Computed values

harmonic transition-state theory on optB88-vdW//rev-vdW-DF2 run on reaction Ni(acac)2* → Ni(acac)* + acac* on Al-terminated NiAl(100), acac: acetylacetonate (remark: the same calculation in rev-vdW-DF2 missed its lab check on barriers) finished: log10 of the forward rate constant in s⁻¹ at 200 °C = 9.4, log10 of the forward rate constant in s⁻¹ at 300 °C = 10.0, log10 of the forward rate constant in s⁻¹ at 400 °C = 10.4, log10 of the reverse rate coefficient in s⁻¹ per surface site at 300 °C, for unit coverages of the reacting species = 2.0, log10 γ at 300 °C, γ = reaction probability per gas-surface collision = 0.0
harmonic transition-state theory on optB88-vdW//rev-vdW-DF2 run on the reaction Cu(hfac)(cod)* → Cu(cyclo[CH2CH2CHCHCH2CHCHCH])(hfac)* + H* on Al-terminated θ-CuAl2(001) precovered with 3.8 CH3 per nm², 1.83 nm² cell, cod: 1,5-cyclooctadiene, hfac: hexafluoroacetylacetonate (remark: the same calculation in rev-vdW-DF2 missed its lab check on clean surfaces' barriers; the surface itself rearranges; a bond is so stretched that an adsorbate may be little more than its pieces; an adsorbed state may be short-lived; it may split as it lands; the search may have missed a lower arrangement of the layer; may be too fast, as any rise to the separated fragments isn't counted) finished: log10 of the forward rate constant in s⁻¹ at 200 °C = -3.7, log10 of the forward rate constant in s⁻¹ at 300 °C = -0.7, log10 of the forward rate constant in s⁻¹ at 400 °C = 1.4
harmonic transition-state theory on rev-vdW-DF2 run on reaction Rh(cod)(Cp)* + O* → Rh(cod)* + cyclo[CH(O)CHCHCHCH]* on Rh(111) precovered with 7.6 O per nm², 1.57 nm² cell, cod: 1,5-cyclooctadiene (remark: this method missed its lab check on clean surfaces' barriers; the layer rearranges into a higher form than its reference, and a lower one may exist; the layer has a lower arrangement that the search missed; the barrier may be too high, as the path starts above the reactants' lowest state; the search may have missed a lower arrangement of the layer; the barrier may be too low, as DFT didn't follow the whole path; the path may rise further; only an estimate, as no saddle converged; may be too fast, as any rise to the separated fragments isn't counted) finished: log10 of the forward rate constant in site⁻¹ s⁻¹ at 200 °C and unit coverages = -7.6, log10 of the forward rate constant in site⁻¹ s⁻¹ at 300 °C and unit coverages = -4.2, log10 of the forward rate constant in site⁻¹ s⁻¹ at 400 °C and unit coverages = -1.8
harmonic transition-state theory on RPBE//rev-vdW-DF2 run on the reaction MoO2(acac)2* → MoO2(acac)* + acac* on Mo(111), acac: acetylacetonate (remark: no saddle, as the path falls straight to the products) finished: log10 of the forward rate constant in s⁻¹ at 200 °C = 10.6, log10 of the forward rate constant in s⁻¹ at 300 °C = 11.0, log10 of the forward rate constant in s⁻¹ at 400 °C = 11.3
harmonic transition-state theory on r2SCAN+rVV10//rev-vdW-DF2 run on the reaction SiN(CH3)2* → N(CH3)2* + Si* on Ni/Si-terminated NiSi(010) (axes b < a < c) (remark: the same calculation in rev-vdW-DF2 missed its lab check on barriers) finished: log10 of the forward rate constant in s⁻¹ at 200 °C = 10.7, log10 of the forward rate constant in s⁻¹ at 300 °C = 11.2, log10 of the forward rate constant in s⁻¹ at 400 °C = 11.5, log10 of the reverse rate coefficient in s⁻¹ per surface site at 300 °C, for unit coverages of the reacting species = 11.1
harmonic transition-state theory on RPBE//rev-vdW-DF2 run on reaction Al(Me-amd)Cl2* → AlCl2* + Me-amd* on Al/Cu-terminated η2-CuAl(001) (axes b < c < a), Me-amd: N,N'-dimethylacetamidinate finished: log10 of the forward rate constant in s⁻¹ at 200 °C = 10.5, log10 of the forward rate constant in s⁻¹ at 300 °C = 10.9, log10 of the forward rate constant in s⁻¹ at 400 °C = 11.3, log10 of the reverse rate coefficient in s⁻¹ per surface site at 300 °C, for unit coverages of the reacting species = 10.3, log10 γ at 300 °C, γ = reaction probability per gas-surface collision = -4.5
harmonic transition-state theory on rev-vdW-DF2 run on the reaction CH2CC* → CHCC* + H* on Hf/N-terminated HfN(100) (remark: this method missed its lab check on barriers) finished: log10 of the forward rate constant in s⁻¹ at 200 °C = 0.8, log10 of the forward rate constant in s⁻¹ at 300 °C = 3.0, log10 of the forward rate constant in s⁻¹ at 400 °C = 4.5, log10 of the reverse rate coefficient in s⁻¹ per surface site at 300 °C, for unit coverages of the reacting species = 5.4
harmonic transition-state theory on optB88-vdW//rev-vdW-DF2 run on the reaction MoH2Cp2* → MoHCp2* + H* on Si-terminated tetragonal MoSi2(112) precovered with 3.0 (Cp) per nm², 1.65 nm² cell (remark: the same calculation in rev-vdW-DF2 missed its lab check on clean surfaces' barriers; the search may have missed a lower arrangement of the layer; may be too fast, as any rise to the separated fragments isn't counted) finished: log10 of the forward rate constant in s⁻¹ at 200 °C = 5.7, log10 of the forward rate constant in s⁻¹ at 300 °C = 7.0, log10 of the forward rate constant in s⁻¹ at 400 °C = 7.9
harmonic transition-state theory on r2SCAN+rVV10//rev-vdW-DF2 run on scission of CCHCHCHC* into CHCHC* and CHC* on Al-terminated ZrAl3 (110) in the D0₂₃ (ZrAl3-type) structure (remark: the same calculation in rev-vdW-DF2 missed its lab check on barriers) finished: log10 of the forward rate constant in s⁻¹ at 200 °C = -0.6, log10 of the forward rate constant in s⁻¹ at 300 °C = 1.7, log10 of the forward rate constant in s⁻¹ at 400 °C = 3.3, log10 of the reverse rate coefficient in s⁻¹ per surface site at 300 °C, for unit coverages of the reacting species = 4.4
harmonic transition-state theory on optB88-vdW//rev-vdW-DF2 run on reaction Ni(CH2CHCH2)(Cp)* → Ni(Cp)* + CH2CHCH2* on Ni-terminated δ-Ni2Si(100) (axes b < a < c) (remark: the same calculation in rev-vdW-DF2 missed its lab check on barriers; an adsorbate's ring lies on the surface, and has nearly left its metal; the saddle is mainly another motion than the bond's breaking) finished: log10 of the forward rate constant in s⁻¹ at 200 °C = 11.4, log10 of the forward rate constant in s⁻¹ at 300 °C = 11.7, log10 of the forward rate constant in s⁻¹ at 400 °C = 11.9
harmonic transition-state theory on optB88-vdW//rev-vdW-DF2 run on reaction Ru(acac)2* → Ru(CH3C(O)CHC(CH2)O)(acac)* + H* on Al/Ru-terminated RuAl(110), acac: acetylacetonate (remark: the same calculation in rev-vdW-DF2 missed its lab check on barriers) finished: log10 of the forward rate constant in s⁻¹ at 200 °C = 9.8, log10 of the forward rate constant in s⁻¹ at 300 °C = 10.6, log10 of the forward rate constant in s⁻¹ at 400 °C = 11.1, log10 of the reverse rate coefficient in s⁻¹ per surface site at 300 °C, for unit coverages of the reacting species = 10.8
harmonic transition-state theory on optB88-vdW//rev-vdW-DF2 run on N2O(ads) → NO(ads) + N(ads) on MeCp-covered Ir(111) (1.9 MeCp/nm²), surface cell area 1.61 nm² (remark: the same calculation in rev-vdW-DF2 missed its lab check on clean surfaces' barriers; the barrier may be too high, as the path starts above the reactants' lowest state) finished: log10 of the forward rate constant in s⁻¹ at 200 °C = 6.5, log10 of the forward rate constant in s⁻¹ at 300 °C = 7.7, log10 of the forward rate constant in s⁻¹ at 400 °C = 8.5, log10 of the reverse rate coefficient in s⁻¹ per surface site at 300 °C, for unit coverages of the reacting species = -0.5, log10 γ (reaction probability per gas-phase collision with the surface, no blocking by the layer, 300 °C) = -1.0
harmonic transition-state theory on RPBE//rev-vdW-DF2 run on reaction Co(tmeda)Cl2* → CoCl2* + tmeda* on Si-terminated CoSi2(111), tmeda: tetramethylethylenediamine finished: log10 of the forward rate constant in s⁻¹ at 200 °C = 8.5, log10 of the forward rate constant in s⁻¹ at 300 °C = 9.4, log10 of the forward rate constant in s⁻¹ at 400 °C = 10.0, log10 γ at 300 °C, γ = reaction probability per gas-surface collision = -7.9
harmonic transition-state theory on r2SCAN+rVV10//rev-vdW-DF2 run on reaction CH3CH2OH* + F* → CH3CH2O* + HF* on Ru(0001) precovered with 11.8 F per nm², surface cell area 1.02 nm² (remark: the same calculation in rev-vdW-DF2 missed its lab check on clean surfaces' barriers) finished: log10 of the forward rate constant in site⁻¹ s⁻¹ at 200 °C and unit coverages = 1.6, log10 of the forward rate constant in site⁻¹ s⁻¹ at 300 °C and unit coverages = 3.7, log10 of the forward rate constant in site⁻¹ s⁻¹ at 400 °C and unit coverages = 5.1
harmonic transition-state theory on r2SCAN+rVV10//rev-vdW-DF2 run on the reaction Ti(C6H6)2* → Ti(cyclo[CCHCHCHCHCH])(C6H6)* + H* on Si-terminated C54-TiSi2(111) precovered with 5.5 I per nm², 1.82 nm² cell (remark: the same calculation in rev-vdW-DF2 missed its lab check on clean surfaces' barriers; the barrier may be too low, as DFT didn't follow the whole path; may be too fast, as any rise to the separated fragments isn't counted) finished: log10 of the forward rate constant in s⁻¹ at 200 °C = 3.3, log10 of the forward rate constant in s⁻¹ at 300 °C = 4.9, log10 of the forward rate constant in s⁻¹ at 400 °C = 5.9
harmonic transition-state theory on r2SCAN+rVV10//rev-vdW-DF2 run on the reaction ScCl3* + H* → ScCl2* + HCl* on Sc/Si-terminated ScSi(010) (axes c < a < b) (remark: the same calculation in rev-vdW-DF2 missed its lab check on barriers; freeing the products takes more than this barrier; the path's real top is probably higher; only an estimate, as no saddle converged; a reactant or product has no intact minimum) finished: log10 of the forward rate constant in site⁻¹ s⁻¹ at 200 °C and unit coverages = -19.6, log10 of the forward rate constant in site⁻¹ s⁻¹ at 300 °C and unit coverages = -13.5, log10 of the forward rate constant in site⁻¹ s⁻¹ at 400 °C and unit coverages = -9.3